Calculated properties

| Formula | Case | Theory | Remark | Vertical emission energy for radiative hole capture at charge state -2 [eV] | Vertical photoionisation energy for hole release from charge state -1 [eV] |
|---|---|---|---|---|---|
| baddeleyite-type HfO2 | Cr_Hf center, net spin 3 μB at charge -1 and 4 μB at charge -2 | HISS | the host also self-traps holes; such values missed their lab check | 2.81 | 6.52 |